Simulation summary

PBE gives As substituting for S (next to 3 Cd and 1 Hg) in CdHgS2 in R3m (1 in 14) (remark: doubtful) a M$_{tot}$ per cell of 0.246 Bohr magnetons and a max. atomic spin moment m$_{s}$ of 0.048 Bohr magnetons.
r2SCAN+rVV10 predicts that K substituting for Sr in SrB4S7 in Pmn21 (1 in 4) (remark: doubtful: the moment doesn't fit the electron count, so bands are partly filled on this k-mesh) has a M$_{tot}$ per cell of 0.897 Bohr magnetons and a max. atomic spin moment m$_{s}$ of 0.141 Bohr magnetons.
PBEsol predicts that a neutral P vacancy in Al4PAs2Sb in Pmm2 (32-atom cell) has a M$_{tot}$ per cell of 0.998 Bohr magnetons and a max. atomic spin moment m$_{s}$ of 0.067 Bohr magnetons.
PBE gives the neutral Sr vacancy (V$_{Sr}$) in cubic TiSrO$_{3}$ (supercell size: 40 atoms) (remark: doubtful) a M$_{tot}$ per cell of 0.029 Bohr magnetons.